transition-state theory on optB88-vdW//r2SCAN+rVV10 (no better than guessing on published processes) predicts that the initial uptake of WCl5 after the inhibitor acetylacetone (enol) (100 Pa; a full layer wherever it stays) on uncovered W(110) vs. NH$_2$/NH-terminated amorphous Si$_3$N$_4$ (4.3 and 4.3 per nm² respectively) (precursor at 10 Pa) (remark: r2SCAN+rVV10 missed its lab check on sticking probabilities; first steps on ideal surfaces, not a film's selectivity; one patch of a glass that a learned potential made; the limits are for a further step that takes 1 s or no time; the slab has a lower form; this approach missed its lab check on selectivity; uptake on W(110) is rough) has a lower limit of log_10[R$_{uptake}$(W(110))/R$_{uptake}$(Si$_3$N$_4$)] at 250 °C of -11.8, a lower limit of log_10[R$_{uptake}$(W(110))/R$_{uptake}$(Si$_3$N$_4$)] at 400 °C of 10.6, a lower limit of log_10[R$_{uptake}$(W(110))/R$_{uptake}$(Si$_3$N$_4$)] at 550 °C of 6.5, a maximum log10 ratio of uptake rates, W(110) over Si$_3$N$_4$, at 250 °C (upper bound) of 23.0, a maximum log10 ratio of uptake rates, W(110) over Si$_3$N$_4$, at 400 °C (upper bound) of 18.2 and a maximum log10 ratio of uptake rates, W(110) over Si$_3$N$_4$, at 550 °C (upper bound) of 15.2.